Calculated properties

rhombohedral BaTiO3, N_i center by r²SCAN with HSE06 band edges (remark: a lower state may be missing; a further charge may be stable) -> highest stable charge 5 e, lowest stable charge -1 e
diamond cubic Si [Fd-3m], Bi on Si's site next to Te on Si's site, in its lowest form at each charge by DD-r²SCAN (remark: the pair may not be bound) -> lowest principal value of the elastic dipole (positive if it expands the crystal) (charge +3, Fermi level at the valence band top) 16.7 eV, middle principal value of the elastic dipole (positive if it expands the crystal) (charge +3, Fermi level at the valence band top) 18.8 eV, highest principal value of the elastic dipole (positive if it expands the crystal) (charge +3, Fermi level at the valence band top) 18.8 eV
slab of Pca2_1 Hf0.5Zr0.5O2(111) in contact on both sides with the (111) surface of short-circuited rhodium electrodes, 6 cation planes thick, ordered alloy, fcc Rh strained to fit the film, abrupt single-domain model, polarization counted from cubic fluorite, with 1/2 O removed for each outermost cation at its top interface, at the top electrode by PBEsol on r²SCAN+rVV10 geometries (remark: the same calculation in r2SCAN+rVV10 missed its lab check; includes any change in the interface's bonding) -> change in the electron barrier on polarization switching (pointing away from the electrode minus toward it) -0.09 eV
rearranged form of amorphous HfO2 with F, then modified (O replaced by 2 F: 3.3 per nm²), recoil ejection of HfF from the surface, kick along the outward normal to the group HfF as a whole, which has 1 Hf-O and 5 Hf-F bonds to the surface and whose Hf lies 2.21 Å below the highest atom, 1.19 nm² cell at 0 K by r²SCAN (remark: a learned potential made the glass) -> length of its Hf-O bond to the surface (before the kick) 2.10 Å, mean length of its Hf-F bonds to the surface (before the kick) 2.13 Å, Hf-F bond length within the group (before the kick) 1.88 Å, total Bader charge of the group (before the kick) 2.15 e, Bader charge of the kicked Hf (before the kick) 2.80 e, mean Bader charge of the F bonded to it (before the kick) -0.74 e
gaseous YCl2(NHtBu), name: (tert-butylamido)dichloroyttrium by r²SCAN-D4//ωB97X-D3(BJ) (remark: not checked against measurements) -> vertical ionization energy 8.57 eV, adiabatic ionization energy (the cation is rearranged) 7.82 eV, vertical electron affinity 0.98 eV, adiabatic electron affinity 1.07 eV, anion vertical detachment energy 1.39 eV
wurtzite GaN co-doped with Sr (8.33% of cation sites) and Sn (8.33% of cation sites), no applied stress, one SQS realization with cell contents Ga40Sr4Sn4N48 by r²SCAN+rVV10 -> mean Born effective charge of Ga (perpendicular to c) 2.67 e, mean Born effective charge of Ga (along c) 2.78 e, mean Born effective charge of Sr (perpendicular to c) 2.29 e, mean Born effective charge of Sr (along c) 2.43 e, mean Born effective charge of Sn (perpendicular to c) 3.29 e, mean Born effective charge of Sn (along c) 3.59 e
Nb2O5 (amorphous), reaction Nb-O + CH3OH → Nb-OCH3 + H-O of one molecule with one Nb-O bond, averaged over 3 representative bonds by PBE0-D3(BJ) on r²SCAN+rVV10 geometries (remark: the same calculation in r2SCAN+rVV10 missed its lab check on reaction energies; a learned potential made the glass; the search is unsure in glasses with a metal; at some sites the attacked bond doesn't fully break; the search may have missed a lower form; at some sites it includes a lasting rearrangement of the glass) -> reaction energy (from the free gas and the empty glass, negative if favourable) 0.46 eV
CrF3(01-12) (5-fold-coordinated site), reaction Cr(CH3)* + 2 F* → Cr vacancy + CrF2(CH3)(g) at a top Cr atom (originally bonded to 5 F), surface unit cell of 1.27 nm² by HSE06-D3(BJ)//r²SCAN+rVV10 (remark: not checked against measurements; includes a rearrangement of the surface) -> desorption energy of the etch product 5.34 eV
alpha-Al2O3, Ca_Al-V_Al, charge -3, spin 1/2, about C1 symmetry, nucleus: Al with 6 O at 1.82 to 1.97 Å, 3.86 Å from the atom with the most spin by HSE06 (remark: the sign means little, as η is near 1) -> quadrupole coupling eQVzz/h of ²⁷Al -2.44 MHz, field-gradient asymmetry η 0.94
beta-Si3N4 [P63/m], Pd_Si center, charge -1, spin 3/2, about Cs symmetry, nucleus: Pd with 4 N at 1.95 to 2.03 Å, part of the defect and with the most spin by PBEsol on HSE06 geometries (remark: transition-metal guests' couplings missed their lab check; the ground state is unsure; the orbital term is left out, and may be large) -> axial ¹⁰⁵Pd hyperfine coupling b (A∥ = a + 2b) -6.17 MHz
a single W adatom at an A step (with a square microfacet) of Ag(111) by RPBE (remark: the adatom is metastable, as it's lower once it enters or rearranges the surface) -> energy at the step's foot relative to the terrace -0.746 eV
thermal ALD of RuAl on Al/Ru-terminated RuAl(110) from Ru(chd)(CO)3, then Al(CH3)3, doses: 10 Pa for 2 s then 100 Pa for 10 s, with 5 s purges, chd: 1,3-cyclohexadiene by a mean-field microkinetic model on optB88-vdW//rev-vdW-DF2 (worse than guessing on published processes) (remark: this model missed its lab check; growth from the precursor alone may be false; the model has no sink for the precursor's carbon, so any that stays limits growth; no growth of RuAl, with solid C favoured; that may be false, as this functional puts deposition too far uphill; the precursor alone deposits more if its residues can form a compound) -> net Al growth per cycle (200 °C) 0.00 atoms/nm², net Ru growth per cycle (200 °C) 0.00 atoms/nm², net Al growth per cycle (300 °C) 0.00 atoms/nm², net Ru growth per cycle (300 °C) 0.00 atoms/nm²
bare buckled-dimer Ge(100)-p(2×2) surface, gain peak (mostly the antisymmetric deformation of CH3 bonded to Si) in the infrared difference spectrum (after less before, reacting groups only, field normal to the surface, 20 cm-1 line width) of the step SiMe3(NMe2) → SiMe3* + NMe2*, 1.3 nm² supercell by r²SCAN+rVV10 (remark: the product may have lower forms) -> harmonic wavenumber 1443 cm-1
bare θ-TaN(0001), ending in Ta, ordered monolayer of the thiol C8H18S (R-SH → RS* + ½ H2, R = octyl), 4.48 molecules per nm², 1 per cell by rev-vdW-DF2 (remark: not checked against measurements; the uncoated surface has a lower, rebuilt form) -> reaction energy per molecule (from the uncoated surface and the gas, negative if favourable) -3.57 eV, reaction energy per area (from the uncoated surface and the gas, negative if favourable) -16.0 eV/nm²
AlAs:Ge (F-43m, N_Ge = 3.4×10²⁰ cm⁻³, 1.56% of As sites), periodically repeated neutral dopants, lattice constants fixed at the undoped r2SCAN values by r²SCAN (remark: not checked against measurements) -> mean linear lattice strain if the cell were freed 0.034 %, linear lattice strain per dopant density 1.01 Å³, computed change in the band gap from the dopants' lattice strain alone 0.002 eV
lone niobium adatom on monolayer MoTe2, prior to any reaction with the substrate by PBEsol (remark: the same calculation in r2SCAN+rVV10 missed its lab check; rests on an intact structure that is metastable against reacting with the surface; the program warned about an electronic state) -> binding energy against the free atom (positive if bound) 2.65 eV
amorphous In-Zn-O with In:Zn = 2:1, In atom (neighbours O at 2.14, 2.14, 2.15, 2.20, 2.29 and 2.31 Å; nearest metal Zn at 2.98 Å; 2.65 Å from the defect) at interstitial H (charge +1; as a hydroxyl; nearest metals Zn at 2.4 Å, In at 2.5 Å, In at 2.6 Å, In at 2.7 Å and Zn at 2.8 Å) by HSE06 ΔSCF on r²SCAN geometries (remark: not checked against measurements; a learned potential made the glass; without the cell's charged background, about 0.2 eV higher per unit of positive charge) -> core-level In 3d binding-energy shift (relative to its element's mean in the defect-free film) 0.11 eV
hydroxylated w-ZnO(0001) with a bridging OH coverage of 5.6 nm⁻², surface O atom (bonded to Zn, and to Sn of the adsorbate; accepting an H bond from O; 0.5 Å above the adsorbate-free surface's top heavy atom) beside the adsorbed product of the step O-Sn(iPr)(NMe2)2* + H2O → O-Sn(iPr)(NMe2)(OH)* + HNMe2 (earlier: Sn(iPr)(NMe2)3 binds at O-H and loses NMe2 as HNMe2), at a coverage of 0.92/nm² by PBEsol ΔSCF on r²SCAN+rVV10 geometries (remark: its lab check passed, but had no case like this; the slab has an unscreened polarization field; the slab's own field lowers the top's lines by roughly 0.2 eV against the substrate's; the product may have lower forms) -> core-level O 1s binding energy (from the vacuum level of the adsorbate-free surface, calibrated to one measured line) 532.41 eV, core-level O 1s binding-energy shift (relative to the substrate's own line) -1.12 eV
orthorhombic perovskite PbZrO3 [Pbam], Na_i center by DD-RSH-CAM (remark: this charge state isn't settled) -> distance from the Na atom to its nearest neighbour, O (charge +1) 2.14 Å, distance from the Na atom to its nearest neighbour, O (charge 0) 2.14 Å, distance from the Na atom to its nearest neighbour, O (charge -1) 2.16 Å
zinc-blende GaAs [F-43m], interstitial Ti, charge +2, spin 1, about C3v symmetry, nucleus: Ti with 4 Ga at 2.66 to 2.71 Å and 6 As at 2.79 to 2.87 Å, part of the defect and with the most spin by r²SCAN on HSE06 geometries -> net spin on the atom (in its Voronoi cell) 1.570 electrons
rock salt-type GaN:Be,Ti (4.17% Be, 4.17% Ti, relative to all cations), no applied stress, one SQS realization with cell contents Ga44Be2Ti2N48 by r²SCAN+rVV10 (remark: not checked against measurements) -> lattice constant a 4.210 Å
OH-terminated anatase TiO2(001) (4.7 terminal OH nm⁻²), Al atom (in AlCl2; bonded to 2 Cl, and to 2 O of the surface) of the adsorbed product of the step O-H* + AlCl3 → O-AlCl2* + HCl, at a coverage of 0.78/nm² by r²SCAN ΔSCF on r²SCAN+rVV10 geometries (remark: not checked against measurements; the real surface's full reconstruction is left out; the product may have lower forms) -> core-level Al 2p3/2 binding-energy shift (relative to Al bonded to 3 Cl in gaseous AlCl3) -2.73 eV, initial-state part of the Al 2p3/2 shift (relative to Al bonded to 3 Cl in gaseous AlCl3) -1.45 eV, final-state (screening) part of the Al 2p3/2 shift (relative to Al bonded to 3 Cl in gaseous AlCl3) -1.28 eV
NiSi2, [11-2]-oriented open step edge on the (111) face, CaF2 structure type, unreconstructed, terraces ending in a complete Si-Ni-Si trilayer, single-layer step, from (597) vicinal surface (13.3 Å terraces), energetically favoured edge termination in PBEsol at intermediate chemical potentials, least-coordinated Si is 5-fold, stoichiometric, Si mean for 6-fold coordination (r ≤ 2.80 Å) by PBEsol -> outward displacement from the bulk site (normal to the vicinal surface) -0.12 Å, mean change in its bond lengths from the bulk -2.0 %
amorphous Co35W65 (a-Co35W65), rapid quench from the liquid, moments initialised ferromagnetically by PBEsol (remark: not fully relaxed; a learned potential made the glass) -> shortest distance from Co to the nearest Co 2.23 Å, shortest distance from Co to the nearest W 2.21 Å, shortest distance from W to the nearest W 2.41 Å
bixbyite Y2O3, O_i center, charge +1, C1 symmetry, atom: the defect's O, with 1 O and 3 Y as neighbours by r²SCAN -> on-site force constant (stiffest axis, with all other atoms held) 35.2 eV/Å², on-site force constant (middle axis, with all other atoms held) 10.9 eV/Å², on-site force constant (softest axis, with all other atoms held) 1.01 eV/Å²
gas-phase ion-pair formation e⁻ + TaO(OH)(OtBu)2 → TaO(OtBu)2⁺ + OH⁻ + e⁻ by PBE0-D3(BJ)//ωB97X-D3(BJ) (remark: not checked against measurements) -> thermochemical threshold energy at 0 K 10.67 eV
Sb substituting for Cu in amorphous Cu50Ta50, site average by r²SCAN (remark: this method missed its lab check; a learned potential made the glass; only 1 site gave a value; sites were chosen for an easy hop of the host's atom) -> activation energy of the vacancy hop relative to Cu's own (barrier difference less binding) -0.18 eV
sinoite (Si2N2O), Al_Si-O_N, charge state 0 by r²SCAN (remark: such values missed their lab check) -> initial-state Si 2p binding-energy shift from the perfect crystal (mean over 2 atoms 3.7 Å from the defect's centre) -0.30 eV
C54-type TiSi2(001), clean and reconstructed, after Br adsorption at 7.7 nm⁻², surface unit cell of 1.57 nm² by r²SCAN+rVV10 (remark: a rebuilt layer, which a real surface needn't reach; from a provisional projection) -> mean ICOHP of the intact back bonds to Si, Ti before the modification (surface Si bonded to 1 Br of the added atoms) -2.85 eV, mean ICOHP of the intact back bonds to Si, Ti after the modification (surface Si bonded to 1 Br of the added atoms) -2.20 eV
OH-functionalized amorphous SiO2 (4.1 groups/nm²), reaction (O)2BCl* + H2O → (O)2B(OH)* + HCl (co-reactant's ligand exchange; following O-H* + BCl3 → O-BCl2* + HCl and then O-H* + O-BCl2* → (O)2BCl* + HCl; the grafted B is bonded to two O of the surface), 1.45 nm² surface cell by HSE06-D3(BJ)//r²SCAN+rVV10 (remark: one patch of a glass that a learned potential made) -> computed gap of the thin slab with its surface states (before the step) 7.32 eV, highest occupied level of the slab (before the step, relative to vacuum) -9.26 eV, lowest unoccupied level of the slab (before the step, relative to vacuum) -1.94 eV, computed gap of the thin slab with its surface states (at the transition state) 6.32 eV, computed gap of the thin slab with its surface states (after the step, with any gaseous product gone) 7.48 eV, highest occupied level of the slab (after the step, with any gaseous product gone, relative to vacuum) -8.94 eV
clean Pt(111), reaction O2 → O* + O* (dissociative adsorption), surface cell area 1.07 nm² by transition-state theory on RPBE//r²SCAN+rVV10 (remark: r2SCAN+rVV10 missed its lab check on barriers; its electronic state is in doubt) -> log10 of the rate of crossing the barrier in s⁻¹ (from the gas at 1 Torr, per free site, 200 °C) -3.4, log10 of the rate of crossing the barrier in s⁻¹ (from the gas at 1 Torr, per free site, 300 °C) -2.4, log10 of the rate of crossing the barrier in s⁻¹ (from the gas at 1 Torr, per free site, 400 °C) -1.7
perovskite cell of 8 BaTiO3 units with co-substitution of 3 Ba by La and 3 Ti by Al, one quasi-random cell, stress-free, space group Cm, pseudocubic axes a ≤ b ≤ c, single domain at 0 K and fixed strain by r²SCAN+rVV10 with PBEsol's Born charges and ε∞ (remark: this method missed its lab check; functionals disagree over twofold along one direction; the cell is polar, so this may be a frozen ferroelectric's response) -> lowest principal static permittivity 64.3, middle principal static permittivity 235, highest principal static permittivity 293